Simulation summary

Ba5AsP7 in Cm / PET-OMat-S (machine-learned potential) / bulk modulus: 33 GPa
chalcopyrite AgAlS2 in I-42d, +1.2% biaxial strain in the (001) plane / PBEsol+D3(BJ) / strain energy E_s: 1.211 meV per atom / average in-plane normal stress (+ tensile, − compressive): 0.715 GPa
AlZn2NO2 in Cmc21 / DFT-PBEsol / calculated direct gap E_g,dir: 1.791 eV
ScIr2Pb intermetallic in Fm-3m / r²SCAN+rVV10 / magnetic moment: 0.3 μ_B/atom